DFT results

Within r2SCAN, ScCo2Si3 (space group C2/m) is found to have a unscreened plasma energy of free electrons of 2.80 eV, a least unscreened plasma energy over polarisations of 1.56 eV, a lowest plasmon of 19.35 eV, a sunlight absorbed by an opaque piece of 49 %, a daylight through a 10 nm film of 25 % and a width of hyperbolic range of 0.05 eV.

Sr2Ge2Si (space group C2/m) was studied in r2SCAN, where its unscreened plasma energy of free electrons equals 2.26 eV, its least unscreened plasma energy over polarisations equals 1.57 eV, its lowest plasmon equals 12.70 eV, its sunlight absorbed by an opaque piece equals 55 %, its daylight through a 10 nm film equals 35 % and its width of hyperbolic range equals 0.00 eV.

Within r2SCAN, tetragonal Ca6AgAl (space group No. 139) is found to have a unscreened plasma energy of free electrons of 3.57 eV, a least unscreened plasma energy over polarisations of 3.49 eV, a lowest plasmon of 9.70 eV, a plasmonic quality −ε1/ε2 at 633 nm of 1.9, a sunlight absorbed by an opaque piece of 29 % and a daylight through a 10 nm film of 62 %.

Within r2SCAN, FeNi4Pt4 (space group I4/mmm) is found to have a unscreened plasma energy of free electrons of 5.97 eV, a plasmonic quality −ε1/ε2 at 633 nm of 0.58, a sunlight absorbed by an opaque piece of 29 %, a daylight through a 10 nm film of 16 %, a width of hyperbolic range of 0.00 eV and a mean interband ε2 from 800 to 2500 nm of 46.

Within r2SCAN, orthorhombic ScIr2Si4 (space group No. 62) is found to have a unscreened plasma energy of free electrons of 3.24 eV, a least unscreened plasma energy over polarisations of 1.80 eV, a lowest plasmon of 21.04 eV, a sunlight absorbed by an opaque piece of 52 %, a daylight through a 10 nm film of 28 % and a width of hyperbolic range of 0.00 eV.

tetragonal ZrPd7As2 (space group No. 139) was studied in r2SCAN, where its unscreened plasma energy of free electrons equals 3.72 eV, its least unscreened plasma energy over polarisations equals 3.00 eV, its sunlight absorbed by an opaque piece equals 45 %, its daylight through a 10 nm film equals 18 %, its width of hyperbolic range equals 0.00 eV and its mean interband ε2 from 800 to 2500 nm equals 21.

orthorhombic Y3Ni3Ir (space group No. 63) was studied in r2SCAN, where its unscreened plasma energy of free electrons equals 2.53 eV, its least unscreened plasma energy over polarisations equals 1.87 eV, its lowest plasmon equals 12.97 eV, its plasmonic quality −ε1/ε2 at 633 nm equals 0.06, its sunlight absorbed by an opaque piece equals 40 % and its daylight through a 10 nm film equals 21 %.

Within r2SCAN, Tm2Ni2Al (space group Immm) is found to have a unscreened plasma energy of free electrons of 4.19 eV, a least unscreened plasma energy over polarisations of 2.80 eV, a lowest plasmon of 14.83 eV, a plasmonic quality −ε1/ε2 at 633 nm of 0.15, a sunlight absorbed by an opaque piece of 39 % and a daylight through a 10 nm film of 27 %.